{"compound": "CoNi2InSb", "space_group": "P-6m2", "method": "HSE06", "calculated band-gap energy [eV]": 0.00}
{"compound": "AuInGeSe₂S₂", "space_group": "C2", "method": "PBEsol0", "calculated band-gap energy [eV]": 2.32}
{"compound": "V₆ON₅", "space_group": "I4/mmm", "system": "lattice fixed to that of Nb₆ON₅", "method": "SCAN", "calculated band-gap energy [eV]": 0.00}
{"compound": "Mg₃Pd₄Ga₂", "space_group": "P3̄m1", "system": "biaxially strained by -1.2% in the (0001) plane", "method": "HSE06", "calculated band-gap energy [eV]": 0.00}
{"compound": "PbMgAsO₄F", "space_group": "C2/c", "method": "mBJ", "calculated band-gap energy [eV]": 4.95}
{"compound": "InSbSnTe₄", "system": "atomically thin sheet", "method": "HSE06@PBE", "calculated band-gap energy [eV]": 0.52}
{"compound": "TiMoS₂Te₂", "space_group": "P6̄m2", "system": "lattice fixed to that of ZrMoS₂Te₂", "method": "SOGGA", "calculated band-gap energy [eV]": 0.00}
{"compound": "VRh₆In", "space_group": "P4/mmm", "method": "PBEsol+DMFT", "calculated band-gap energy [eV]": 0.00}
{"compound": "VCo", "space_group": "Pm3̄m", "system": "uniaxial [111] strain of +3%", "method": "WC", "calculated band-gap energy [eV]": 0.00}
{"compound": "ordered WS₀.₅Se₁.₅", "space_group": "P3m1", "method": "HSE06+D3(BJ)", "calculated band-gap energy [eV]": 1.41}
{"compound": "ScSe₂", "space_group": "C2/m", "method": "HSE03", "calculated band-gap energy [eV]": 0.76}
{"compound": "MoNbS₄", "space_group": "Amm2", "method": "rVV10", "calculated band-gap energy [eV]": 0.00}
{"compound": "NaLi2Ba3SbBi2", "space_group": "Cm", "method": "r2SCAN", "calculated band-gap energy [eV]": 0.93}
{"compound": "Sc₄LiAg₃", "space_group": "P4/mmm", "method": "r2SCAN", "calculated band-gap energy [eV]": 0.00}
{"compound": "MnIr₂Al₃", "space_group": "P4/mmm", "system": "biaxially strained by -1.2% in the (110) plane", "method": "PBEsol", "calculated band-gap energy [eV]": 0.00}
{"compound": "Bi3SbS2Te4", "space_group": "R3m", "system": "-2.4% biaxial strain in the (0001) plane", "method": "HSE06+D3", "calculated band-gap energy [eV]": 1.19}